formula & symmetry & case & functional & remark & excess energy per unit surface area vs. the bulk and free H$_2$ molecules [J m-2] \\
\hline
Ge$_3$Si & R3m & (11-20) slab, film thickness: 4.0 Å, termination: H & MS2 & doubtful: it includes the strain energy of another functional's geometry & 0.199 \\
zinc-blende SiGe & - & (1 1 0) slab, film thickness: 11.9 Å, termination: H & r²SCAN & doubtful: it includes the strain energy of another functional's geometry & 0.231 \\
SnGe3 & R3m & (11-20) surface, 6.3 Å film, hydrogen-capped & GGA-PBE & doubtful: it includes the strain energy of another functional's geometry & 0.354 \\
SnGe & R-3m & (0001) slab, film thickness: 7.2 Å, termination: H & GGA-PBE & - & 0.412 \\
Si & - & (0 0 1) slab, film thickness: 6.8 Å, termination: H & GGA-PBEsol & - & 0.486 \\
3C-SiC & - & (1 1 0) slab, film thickness: 10.8 Å, termination: H & PET-OMAD-S+D3(BJ) (machine-learned potential) & - & 0.301 \\
R8 Ge & R-3 & (11-20) slab, film thickness: 12.5 Å, termination: H & GGA-PBE & - & 0.478 \\
Si2GeSn & R3m & (11-20) surface, 6.1 Å film, hydrogen-capped & LDA & doubtful: it includes the strain energy of another functional's geometry & 0.041 \\
GeSi$_5$ & P3m1 & (11-20) slab, film thickness: 5.8 Å, termination: H & PET-OMAD-S (machine-learned potential) & - & 0.162 \\
Sn$_2$SiGe$_3$ & P3m1 & (11-20) slab, film thickness: 8.4 Å, termination: H & GGA-PBEsol & - & 0.337 \\
diamond cubic Sn & - & (1 1 0) slab, film thickness: 9.2 Å, termination: H & LDA & - & 0.339 \\
GeSi$_2$ & C2/c & (0 0 1) slab, film thickness: 12.9 Å, termination: H & AM05 & doubtful: it includes the strain energy of another functional's geometry & 0.113 \\